{"formula": "TS2 structure for aqueous-phase Si–O scission of Si(OSiH3)(OH)2-OSiH3 (a molecular model of SiO2) by the NH2O⁻ anion", "case": "3 further explicit waters, etchant at 1 mol/L, associative path; at this point: Si-O breaks", "xc": "ωB97M-V/SMD//B3LYP-D4", "Si-O WBO (bond to leaving group)": 0.19, "IAO atomic charge at the Si centre [e]": 1.89, "partial charge on the leaving oxygen from intrinsic atomic orbital analysis [e]": -1.06}
{"formula": "the second intermediate in the aqueous cleavage of the Si-O bond of Si(OH)2-O in the ring Si(OH)2O(Si(OH)2O)2 (a cluster model of strained SiO2) by acid hydrolysis with H3O⁺", "case": "3 further explicit waters, etchant at 1 mol/L, associative path; at this point: adduct", "xc": "ωB97M-V/SMD//B3LYP-D4", "Si-O WBO (bond to leaving group)": 0.36, "IAO atomic charge at the Si centre [e]": 1.91, "partial charge on the leaving oxygen from intrinsic atomic orbital analysis [e]": -0.85}
{"formula": "second transition state in the aqueous cleavage of the Si-O bond of Si(OSiH3)(OH)2-OSiH3 (a cluster model of SiO2) by HF with H3PO4", "case": "3 further explicit waters, etchant at 1 mol/L, its parts already together, associative path; at this point: H transfer", "xc": "ωB97M-V/SMD//B3LYP-D4", "Si-O WBO (bond to leaving group)": 0.44, "IAO atomic charge at the Si centre [e]": 1.91, "partial charge on the leaving oxygen from intrinsic atomic orbital analysis [e]": -0.91}
{"formula": "the first intermediate in the aqueous cleavage of the Si-O bond of Si(OH)3-OH by HF", "case": "2 further explicit waters, etchant at 1 mol/L, associative path; at this point: adduct", "xc": "ωB97M-V/SMD//B3LYP-D4", "Si-O WBO (bond to leaving group)": 0.61, "IAO atomic charge at the Si centre [e]": 1.92, "partial charge on the leaving oxygen from intrinsic atomic orbital analysis [e]": -0.85, "Wiberg bond index (WBI) for the new Si-F bond": 0.47}
{"formula": "second transition state in the aqueous cleavage of the Si-O bond of Si(OCH3)2(CH=CH2)-OCH3 by OH⁻", "case": "3 further explicit waters, etchant at 1 mol/L, associative path; at this point: Si-O breaks and H transfer", "xc": "ωB97M-V/SMD//B3LYP-D4", "Si-O WBO (bond to leaving group)": 0.19, "IAO atomic charge at the Si centre [e]": 1.76, "partial charge on the leaving oxygen from intrinsic atomic orbital analysis [e]": -0.72}
{"formula": "third transition state in the aqueous cleavage of the Si-O bond of Si-OH at a corner of the cage Si4O6, whose other corners bear H (a cluster model of SiO2) by HF", "case": "3 further explicit waters, etchant at 1 mol/L, associative path; at this point: Si-O forms", "xc": "ωB97M-V/SMD//B3LYP-D4", "Si-O WBO (bond to leaving group)": 0.46, "IAO atomic charge at the Si centre [e]": 1.91, "partial charge on the leaving oxygen from intrinsic atomic orbital analysis [e]": -0.69, "bond order (Wiberg) of the nascent Si–O bond": 0.06}
{"formula": "first saddle point along the reaction coordinate for Si–O cleavage by HF2⁻ in water (SiO2 modeled as a Si(OSiH3)(OH)2-OSiH3 cluster)", "case": "3 further explicit waters, etchant at 1 mol/L, associative path; at this point: Si-F forms and H transfer", "xc": "ωB97M-V/SMD//B3LYP-D4", "Si-O WBO (bond to leaving group)": 0.63, "IAO atomic charge at the Si centre [e]": 1.90, "partial charge on the leaving oxygen from intrinsic atomic orbital analysis [e]": -1.04, "bond order (Wiberg) of the nascent Si–F bond": 0.22}
{"formula": "second transition state in the aqueous cleavage of the Si-O bond of Si(OSiH3)2(CH3)-OSiH3 (a cluster model of a low-k organosilicate) by water", "case": "3 further explicit waters, in pure water, associative path; at this point: H transfer", "xc": "ωB97M-V/SMD//B3LYP-D4", "Si-O WBO (bond to leaving group)": 0.51, "IAO atomic charge at the Si centre [e]": 1.77, "partial charge on the leaving oxygen from intrinsic atomic orbital analysis [e]": -1.01}
{"formula": "intermediate in the aqueous cleavage of the Si-O bond of Si(OH)-O at a corner of the prism Si6O9, on the edge between its two triangles, whose other corners bear H (a cluster model of SiO2) by F⁻", "case": "3 further explicit waters, etchant at 1 mol/L, associative path; at this point: adduct", "xc": "ωB97M-V/SMD//B3LYP-D4", "Si-O WBO (bond to leaving group)": 0.63, "IAO atomic charge at the Si centre [e]": 1.90, "partial charge on the leaving oxygen from intrinsic atomic orbital analysis [e]": -1.01, "Wiberg bond index (WBI) for the new Si-F bond": 0.46}
{"formula": "fourth intermediate in the aqueous cleavage of the Si-O bond of SiF2-O in the ring SiF2O(SiH2O)3 (a cluster model of SiO2) by HF", "case": "3 further explicit waters, etchant at 1 mol/L, associative path; at this point: adduct", "xc": "ωB97M-V/SMD//B3LYP-D4", "Si-O WBO (bond to leaving group)": 0.36, "IAO atomic charge at the Si centre [e]": 1.95, "partial charge on the leaving oxygen from intrinsic atomic orbital analysis [e]": -0.84}
{"formula": "Si(OH)3-OTi(OH)3 dissolved in water", "case": "reactant, before attack at the bond written as a dash", "xc": "ωB97M-V/SMD//B3LYP-D4", "Si-O WBO (bond to leaving group)": 0.74, "IAO atomic charge at the Si centre [e]": 1.95, "partial charge on the leaving oxygen from intrinsic atomic orbital analysis [e]": -0.91, "HOMO level [eV]": -11.263, "lowest virtual orbital energy ε_L (possibly a diffuse state) [eV]": 0.496}
{"formula": "fourth transition state in the aqueous cleavage of the Si-O bond of SiF3-OSi(OH)3 (a cluster model of SiO2) by H2SO4", "case": "3 further explicit waters, etchant at 1 mol/L, its parts already together, associative path; at this point: Si-O breaks", "xc": "ωB97M-V/SMD//B3LYP-D4", "Si-O WBO (bond to leaving group)": 0.03, "IAO atomic charge at the Si centre [e]": 2.04, "partial charge on the leaving oxygen from intrinsic atomic orbital analysis [e]": -0.90}
{"formula": "first intermediate in the aqueous cleavage of the Si-O bond of Si(OSiH3)2F-OSiH3 (a cluster model of SiO2) by HF with H3PO4", "case": "3 further explicit waters, etchant at 1 mol/L, its parts already together, associative path; at this point: adduct", "xc": "ωB97M-V/SMD//B3LYP-D4", "Si-O WBO (bond to leaving group)": 0.68, "IAO atomic charge at the Si centre [e]": 1.93, "partial charge on the leaving oxygen from intrinsic atomic orbital analysis [e]": -1.00}
{"formula": "the third transition state in the aqueous cleavage of the Si-O bond of SiF3-OSiH3 (a cluster model of SiO2) by NH2O⁻", "case": "3 further explicit waters, etchant at 1 mol/L, associative path; at this point: Si-N breaks", "xc": "ωB97M-V/SMD//B3LYP-D4", "Si-O WBO (bond to leaving group)": 0.65, "IAO atomic charge at the Si centre [e]": 1.97, "partial charge on the leaving oxygen from intrinsic atomic orbital analysis [e]": -1.03}
{"formula": "SiO2 model cluster Si(OH)F2-OSiH3 at the third transition state of its silicon–oxygen bond cleavage by NH3 in aqueous medium", "case": "3 further explicit waters, etchant at 1 mol/L, associative path; at this point: 3 H transfers", "xc": "ωB97M-V/SMD//B3LYP-D4", "Si-O WBO (bond to leaving group)": 0.49, "IAO atomic charge at the Si centre [e]": 1.89, "partial charge on the leaving oxygen from intrinsic atomic orbital analysis [e]": -0.99}
{"formula": "first saddle point along the reaction coordinate for Si–O cleavage by HF2⁻ in water (SiO2 modeled as a Si(OSiH3)2F-OSiH3 cluster)", "case": "3 further explicit waters, etchant at 1 mol/L, associative path; at this point: Si-F forms", "xc": "ωB97M-V/SMD//B3LYP-D4", "Si-O WBO (bond to leaving group)": 0.72, "IAO atomic charge at the Si centre [e]": 1.97, "partial charge on the leaving oxygen from intrinsic atomic orbital analysis [e]": -1.01, "bond order (Wiberg) of the nascent Si–F bond": 0.13}
{"formula": "second intermediate in the aqueous cleavage of the Si-O bond of Si(OH)2-O in the ring Si(OH)2O(SiH2O)2 (a cluster model of strained SiO2) by water", "case": "3 further explicit waters, in pure water, associative path; at this point: adduct", "xc": "ωB97M-V/SMD//B3LYP-D4", "Si-O WBO (bond to leaving group)": 0.66, "IAO atomic charge at the Si centre [e]": 1.86, "partial charge on the leaving oxygen from intrinsic atomic orbital analysis [e]": -1.02}
{"formula": "second intermediate in the aqueous cleavage of the Si-O bond of Si(NH2)3-OSiH3 (a cluster model of silicon oxynitride) by H3PO4", "case": "3 further explicit waters, etchant at 1 mol/L, associative path; at this point: adduct", "xc": "ωB97M-V/SMD//B3LYP-D4", "Si-O WBO (bond to leaving group)": 0.38, "IAO atomic charge at the Si centre [e]": 1.76, "partial charge on the leaving oxygen from intrinsic atomic orbital analysis [e]": -0.85}
{"formula": "second intermediate in the aqueous cleavage of the Si-O bond of Si(OH)-O at a corner of the prism Si6O9, on the edge between its two triangles, whose other corners bear H (a cluster model of SiO2) by acid hydrolysis with H3O⁺", "case": "3 further explicit waters, etchant at 1 mol/L, associative path; at this point: adduct", "xc": "ωB97M-V/SMD//B3LYP-D4", "Si-O WBO (bond to leaving group)": 0.39, "IAO atomic charge at the Si centre [e]": 1.89, "partial charge on the leaving oxygen from intrinsic atomic orbital analysis [e]": -0.84}
{"formula": "first transition state in the aqueous cleavage of the Si-O bond of Si(CH3)(OH)2-OSiH3 (a cluster model of a low-k organosilicate) by two HF", "case": "3 further explicit waters, etchant at 1 mol/L, its parts already together, associative path; at this point: Si-F forms", "xc": "ωB97M-V/SMD//B3LYP-D4", "Si-O WBO (bond to leaving group)": 0.61, "IAO atomic charge at the Si centre [e]": 1.81, "partial charge on the leaving oxygen from intrinsic atomic orbital analysis [e]": -1.02, "bond order (Wiberg) of the nascent Si–F bond": 0.23}
{"formula": "first transition state in the aqueous cleavage of the Si-O bond of SiF3-OB(OH)2 (a cluster model of borosilicate glass) by water (helped by H3PO4)", "case": "3 further explicit waters, etchant at 1 mol/L, associative path; at this point: Si-O forms", "xc": "ωB97M-V/SMD//B3LYP-D4", "Si-O WBO (bond to leaving group)": 0.72, "IAO atomic charge at the Si centre [e]": 2.08, "partial charge on the leaving oxygen from intrinsic atomic orbital analysis [e]": -0.88, "bond order (Wiberg) of the nascent Si–O bond": 0.25}
{"formula": "second transition state in the aqueous cleavage of the Si-O bond of Si(CH3)2(CH2OC(O)(C(CH3)(=CH2)))-OCH2CH3 by OH⁻", "case": "3 further explicit waters, etchant at 1 mol/L, associative path; at this point: Si-O breaks", "xc": "ωB97M-V/SMD//B3LYP-D4", "Si-O WBO (bond to leaving group)": 0.15, "IAO atomic charge at the Si centre [e]": 1.52, "partial charge on the leaving oxygen from intrinsic atomic orbital analysis [e]": -0.72}
{"formula": "third transition state in the aqueous cleavage of the Si-O bond of Si(OSiH3)2(OH)-OSiH3 (a cluster model of SiO2) by water", "case": "3 further explicit waters, in pure water, associative path; at this point: H transfer", "xc": "ωB97M-V/SMD//B3LYP-D4", "Si-O WBO (bond to leaving group)": 0.43, "IAO atomic charge at the Si centre [e]": 1.87, "partial charge on the leaving oxygen from intrinsic atomic orbital analysis [e]": -0.90}
{"formula": "second transition state in the aqueous cleavage of the Si-O bond of Si(OH)2-O in the ring Si(OH)2O(SiH2O) (a cluster model of strained SiO2) by water", "case": "3 further explicit waters, in pure water, associative path; at this point: H transfer", "xc": "ωB97M-V/SMD//B3LYP-D4", "Si-O WBO (bond to leaving group)": 0.51, "IAO atomic charge at the Si centre [e]": 1.86, "partial charge on the leaving oxygen from intrinsic atomic orbital analysis [e]": -1.08}